Hf₂ZrTiO₈ (P-42m) by PBEsol => lowest zone-center optical phonon frequency (negative if imaginary) 101.9 cm⁻¹, mean clamped-ion dielectric constant 5.649, direction-averaged n(0) 2.377, linear birefringence (e-ray index minus o-ray index) 0.000
Cu₂SnO₄ (Fd-3m) by MACE-MPA-0 (machine-learned potential) => formation enthalpy -0.98 eV/atom